| Formula | Space group | Method | Result |
|---|---|---|---|
| cubic NdIrSi | P213 | r²SCAN | avg. Bader charge (Nd) 1.62 e; avg. Bader charge (Ir) -2.48 e; avg. Bader charge (Si) 0.86 e |
| Y2Cu3Si | Pmm2 | r²SCAN | electronic density of states at the Fermi level N(E_F) 0.58 per eV per atom |
| tetragonal HfRhIrAl | I-4m2 | r²SCAN | Al 3p orbital occupancy per atom 2.2; centre of gravity of the occupied Al 3p states with respect to the Fermi energy -4.13 eV |
| Na2Mg(CO3)2 | R-3 | r²SCAN | average Bader volume of Na 8.2 Å3; average Bader volume of Mg 4.6 Å3; average Bader volume of C 3.0 Å3; average Bader volume of O 14.5 Å3 |
| monoclinic Ba2CeThO6 | P21/c | r²SCAN | m_e* (DOS) 48 m_0; conduction band effective density of states N_c at room temperature 8.4e+21 per cm³; energy separation between the two lowest conduction bands 0.00 eV; valence-band hole effective mass 1.6 m_0; effective hole mass for density of states calculations 2.0 m_0; effective valence band density of states (300 K) 7e+19 per cm³ |
| hexagonal Y3Mg3CuGe2 | P-62m | r²SCAN | Y 4d orbital occupancy per atom 2.3; centre of gravity of the occupied Y 4d states with respect to the Fermi energy -2.09 eV; Cu 3d orbital occupancy per atom 9.8; centre of gravity of the occupied Cu 3d states with respect to the Fermi energy -3.33 eV; Ge 4s orbital occupancy per atom 1.4; centre of gravity of the occupied Ge 4s states with respect to the Fermi energy -8.81 eV |
| Fe2GaO2(BO3) | Pbam | r2SCAN+U | B 2p orbital occupancy per atom 1.0; centroid of the occupied B 2p PDOS (E_VBM = 0) -6.84 eV; O 2p orbital occupancy per atom 5.1; centroid of the occupied O 2p PDOS (E_VBM = 0) -5.08 eV |
| MgAg2Bi | P4/mmm | r²SCAN | average Bader volume of Mg 6.6 Å3; average Bader volume of Ag 24.7 Å3; average Bader volume of Bi 29.1 Å3 |
| TbNiGe2 | Cmcm | r²SCAN | real permittivity ε′ at 633 nm 1.8; imaginary part of the dielectric function at 633 nm 17 |
| orthorhombic Ba8Zn | Fmmm | r²SCAN | volume scaling exponent of the magnetic moment 0.29; K 7.1 GPa |
| orthorhombic Mg2Cu2Au3 | Cmmm | r²SCAN | real permittivity ε′ at 633 nm -17; imaginary part of the dielectric function at 633 nm 11 |
| tetragonal BaY2In3 | P4/mmm | r²SCAN | reflectivity at 450 nm 55 %; reflectivity at 550 nm 57 %; reflectivity at 633 nm 56 %; reflectivity at 650 nm 56 % |